Computed values

| Formula | Space group | Method | Result |
|---|---|---|---|
| Pd3B2 | R-3c | PET-OMAD-S (machine-learned potential) | G$_{Hill}$ 67.00 GPa; VRH-averaged elastic modulus E 181.9 GPa; elastic stiffness coefficient c$_{11}$ 294.4 GPa; elastic stiffness coefficient c$_{12}$ 138.4 GPa; elastic stiffness coefficient c$_{13}$ 198.1 GPa; elastic stiffness coefficient c$_{33}$ 260.8 GPa |
| Pt-Cu-Al compound Pt$_4$Cu$_5$Al | P$\bar{1}$ | MACE-MPA-0 (machine-learned potential) | G$_{Hill}$ 57.97 GPa; VRH-averaged elastic modulus E 156.3 GPa; ν$_{VRH}$ 0.348; aggregate compressional wave velocity V$_P$ 4.260 km/s; v$_t$ (polycrystal) 2.057 km/s; Debye temperature derived from elastic moduli 288.1 K |
| ordered Cd$_{0.5}$Zn$_{0.5}$SiAs$_2$ | I$\bar{4}$ | PET-MAD-S 1.6+D3(BJ) (machine-learned potential) | G$_{Hill}$ 39.32 GPa; VRH-averaged elastic modulus E 99.30 GPa; elastic stiffness coefficient c$_{11}$ 107.2 GPa; elastic stiffness coefficient c$_{12}$ 51.85 GPa; elastic stiffness coefficient c$_{13}$ 52.95 GPa; elastic stiffness coefficient c$_{33}$ 98.36 GPa |
| ordered TlOCl$_{0.5}$Br$_{0.5}$ | Pmm2 | rVV10 | G$_{Hill}$ 14.59 GPa; VRH-averaged elastic modulus E 38.03 GPa; ν$_{VRH}$ 0.303 |
| YZn3N3 | P63/mmc | PET-OMat-S+D3(BJ) (machine-learned potential) | G$_{Hill}$ 83.15 GPa; VRH-averaged elastic modulus E 210.7 GPa; elastic stiffness coefficient c$_{11}$ 281.7 GPa; elastic stiffness coefficient c$_{12}$ 106.6 GPa; elastic stiffness coefficient c$_{13}$ 75.87 GPa; elastic stiffness coefficient c$_{33}$ 276.5 GPa |
| Ta-Co-Sn compound Ta$_2$Co$_3$Sn | P6$_3$/mmc | PET-OMat-S (machine-learned potential) | G$_{Hill}$ 76.29 GPa; VRH-averaged elastic modulus E 202.5 GPa; elastic stiffness coefficient c$_{11}$ 313.7 GPa; elastic stiffness coefficient c$_{12}$ 121.6 GPa; elastic stiffness coefficient c$_{13}$ 139.9 GPa; elastic stiffness coefficient c$_{33}$ 329.2 GPa |
| Sn2Rb2KCl8 | No. 2 | MACE-MPA-0 (machine-learned potential) | G$_{Hill}$ 4.92 GPa; VRH-averaged elastic modulus E 11.91 GPa; ω$_{max}$(Γ) of the simulation cell 192.2 cm-1; ν$_{VRH}$ 0.212; aggregate compressional wave velocity V$_P$ 2.538 km/s; v$_t$ (polycrystal) 1.535 km/s |
| RhPtPd2Ga2 | Pmc21 | PET-MAD-S 1.6 (machine-learned potential) | G$_{Hill}$ 58.90 GPa; VRH-averaged elastic modulus E 158.4 GPa; ν$_{VRH}$ 0.345; aggregate compressional wave velocity V$_P$ 4.465 km/s; v$_t$ (polycrystal) 2.173 km/s; Debye temperature derived from elastic moduli 298.6 K |